Calculated properties

In-Ga-Zn oxide (amorphous, 2:1:1 metal atomic ratio), O atom (bonded to 4 In; 3.13 Å from the defect) at an O vacancy holding one H (charge -1; as H on metal; the missing O was bonded to 1 In, 1 Ga and 1 Zn; nearest metals Zn at 1.5 Å, Ga at 1.8 Å, In at 2.0 Å, Ga at 2.7 Å and Zn at 3.5 Å) / DFT-r2SCAN (remark: such values missed their lab check; a learned potential made the glass; the structure isn't a minimum in HSE06; it may ionize in a larger cell; metals trap two of the electrons, and in HSE06 such forms are almost never as stable as charge +1) / electric quadrupole coupling constant C_Q of the O-17 nucleus 2.59 MHz / EFG asymmetry parameter η 0.33
a-In-Ga-O (cation ratio In:Ga = 2:1), O atom (bonded to 4 In; 2.73 Å from the defect) at an O vacancy holding two H (charge +2; as one H on metal and a hydroxyl; the missing O was bonded to 4 In; nearest metals In at 2.1 Å, In at 2.2 Å, In at 2.5 Å, In at 2.6 Å and Ga at 3.6 Å) / DFT-r2SCAN (remark: such values missed their lab check; a learned potential made the glass) / electric quadrupole coupling constant C_Q of the O-17 nucleus -2.77 MHz / EFG asymmetry parameter η 0.83